formula & symmetry & system & functional & remark & result & observed \\
\hline
CoNi$_4$Cu$_5$ & P-6m2 & under biaxial strain of -0.75% in the (0001) plane & DFT (r2SCAN) & doubtful & density of states N(E) averaged over approximately E$_F$ ± 0.2 eV 1.055 states/eV per atom & - \\
Ag3Cl2Br & Immm & - & PET-OMat-S (machine-learned potential) & - & atomic volume 23.0 Å3/atom & - \\
Zr$_2$Nb$_3$C$_2$N$_3$ & R3m & under biaxial strain of +2% in the (11-20) plane & DFT (r2SCAN) & - & calculated bandgap 0.00 eV & - \\
spinel Y$_2$ZnSe$_4$ & - & - & DFT-PBE & - & a-axis lattice constant 11.53 Å; density 4.844 g/cm3; avg. NN distance r$_{NN}$ 2.626 Å & - \\
Ta3AlC2 & P63/mmc & -1% biaxial strain in the (0001) plane & DFT-PBE & - & ε$_⊥$ (normal to the (0001) plane) 0.646 % & - \\
ordered Ge$_{2.5}$Si$_{0.5}$N$_4$ & R-3m & biaxially strained by +3% in the (0001) plane, cell otherwise fixed & PBE+D3(BJ) & - & calculated bandgap 1.65 eV & - \\
TaNbO$_5$ & Pm & - & DFT-PBEsol & doubtful & electron effective mass m* 0.57 mₑ & - \\
Ag5PS4Cl2 & Amm2 & +3% uniaxial strain along [001] & DFT (r2SCAN) & - & calculated lowest direct band-gap energy E$_{dir}$ 2.113 eV & - \\
BaSrNiWO$_6$ & F-43m & uniaxial strain ∥ [001]: -1.6% & DFT (r2SCAN) & - & atomic volume 12.7 Å3/atom & - \\
Ti$_2$IrNiSi$_2$ & Pmn2$_1$ & - & DFT-PBEsol & - & atomic volume 13.6 Å3/atom & - \\
SrCdOS & R3m & at 4 GPa & DFT-PBE & - & calculated bandgap 1.37 eV & - \\
scandium oxide (Sc$_2$O$_3$) & R-3c & uniaxial strain ∥ [0001]: -1% & hybrid DFT (HSE06) & - & calculated bandgap 6.04 eV & unstrained Sc2O3 (Ia-3): band gap = 5.7 eV \\